Calculated properties

[PBEsol] F3Li2Na [Immm]: formation energy = -2.83 eV per atom
[r2SCAN] As3B5N2 [Imm2]: formation energy = -0.05 eV per atom
[PBEsol] ordered Cd0.2Hg0.8Se [I-4]: formation energy = -0.28 eV per atom
[PET-OMat-S (machine-learned potential)] CTi4 [I4_1/amd]: formation energy = -0.28 eV per atom